Simulation summary

Q: What does r²SCAN give for a Ga dangling bond (backed by two As and one O) with added OH near the interface of Al2O3 on Ga-terminated GaAs(001) (in GaAs, 0.5 Å from the lower cation-terminated GaAs(001)/Al$_{2}$O$_{3}$ interface (no. 2)) (remark: one site in one model; this method missed its lab check)?
A: The O-H bond length (charge state 0) is 0.967 Å, the harmonic O-H stretch wavenumber (charge state 0) is 3715 cm-1, the anharmonic O-H stretch wavenumber (charge state 0) is 3531 cm-1, the harmonic O-D stretch wavenumber (charge state 0) is 2705 cm-1 and the anharmonic O-D stretch wavenumber (charge state 0) is 2607 cm-1.

Q: What does r²SCAN give for defect complex of an oxygen vacancy and an added hydrogen atom near the a-HfO$_{2}$/a-Al$_{2}$O$_{3}$ heterointerface (a-HfO$_{2}$ side of interface 1, d = 5.5 Å) (remark: one site in one model; the passivant doesn't stay bonded at the defect; this method missed its lab check)?
A: The O-H bond length (charge state +3) is 0.985 Å, the harmonic O-H stretch wavenumber (charge state +3) is 3358 cm-1, the anharmonic O-H stretch wavenumber (charge state +3) is 3064 cm-1, the harmonic O-D stretch wavenumber (charge state +3) is 2444 cm-1 and the anharmonic O-D stretch wavenumber (charge state +3) is 2291 cm-1.

Q: What does r²SCAN give for substitutional nitrogen on the oxygen site with additional hydrogen in the vicinity of the amorphous Al$_{2}$O$_{3}$/bixbyite In$_{2}$O$_{3}$(001) interface (in the bixbyite In$_{2}$O$_{3}$ region, d = 2.5 Å from interface 1) (remark: one site in one model; the passivant doesn't stay bonded at the defect; its depth differs with its charge; this method missed its lab check)?
A: The O-H bond length (charge state +5) is 0.974 Å, the harmonic O-H stretch wavenumber (charge state +5) is 3560 cm-1, the anharmonic O-H stretch wavenumber (charge state +5) is 3348 cm-1, the harmonic O-D stretch wavenumber (charge state +5) is 2592 cm-1 and the anharmonic O-D stretch wavenumber (charge state +5) is 2479 cm-1.

Task: estimate the r²SCAN result for a regular Si-Si bond with added OH near the interface of nitrided SiO2 on Si(001) (1.2 Å from interface 1 on the Si side) (remark: one site in one model; this method missed its lab check).
Answer: O-H bond length (charge state +1) 0.972 Å, harmonic O-H stretch wavenumber (charge state +1) 3653 cm-1, anharmonic O-H stretch wavenumber (charge state +1) 3470 cm-1, harmonic O-D stretch wavenumber (charge state +1) 2659 cm-1 and anharmonic O-D stretch wavenumber (charge state +1) 2562 cm-1

Q: What does r²SCAN give for O vacancy with 2 added H atoms near the monoclinic HfO$_{2}$(001)/amorphous SiO$_{2}$ interface (defect depth 2.5 Å from interface 1, host m-HfO$_{2}$) (remark: one site in one model; this method missed its lab check)?
A: The O-H bond length (charge state +2) is 0.968 Å, the harmonic O-H stretch wavenumber (charge state +2) is 3723 cm-1, the anharmonic O-H stretch wavenumber (charge state +2) is 3551 cm-1, the harmonic O-D stretch wavenumber (charge state +2) is 2710 cm-1 and the anharmonic O-D stretch wavenumber (charge state +2) is 2619 cm-1.

Q: What does r²SCAN give for an O vacancy with added 2 H near the interface of orthorhombic Hf0.5Zr0.5O2(100) on amorphous SiO2 (1.8 Å into the orthorhombic Hf0.5Zr0.5O2 from interface 1) (remark: one site in one model; the passivant doesn't stay bonded at the defect; the defect moves or rebonds away from this site; this method missed its lab check)?
A: The O-H bond length (charge state +4) is 0.964 Å, the harmonic O-H stretch wavenumber (charge state +4) is 3781 cm-1, the anharmonic O-H stretch wavenumber (charge state +4) is 3609 cm-1, the harmonic O-D stretch wavenumber (charge state +4) is 2753 cm-1 and the anharmonic O-D stretch wavenumber (charge state +4) is 2660 cm-1.

Task: estimate the r²SCAN result for substitutional N on an O site with added H near the amorphous SiO$_{2}$/amorphous InGaZnO$_{4}$ interface (a-InGaZnO$_{4}$ side of interface 2, d = 6.3 Å) (remark: one site in one model; the passivant doesn't stay bonded at the defect; this method missed its lab check).
Answer: O-H bond length (charge state +6) 0.973 Å, harmonic O-H stretch wavenumber (charge state +6) 3583 cm-1, anharmonic O-H stretch wavenumber (charge state +6) 3358 cm-1, harmonic O-D stretch wavenumber (charge state +6) 2608 cm-1 and anharmonic O-D stretch wavenumber (charge state +6) 2489 cm-1